formula; symmetry; system; theory; paramagnet's gap by DMFT [eV]; mass enhancement by DMFT; electronic heat capacity coefficient γ by DMFT, per formula unit [mJ/(mol K²)]; paramagnet's largest lasting local moment along one axis by DMFT [μB]; largest instantaneous local moment along one axis by DMFT [μB]
MnOs; Pnma; double counting: following, kelvin: 600; PBEsol+DMFT at 600 K, paramagnetic; 0.0; 1.9; 10.0; 1.0; 2.38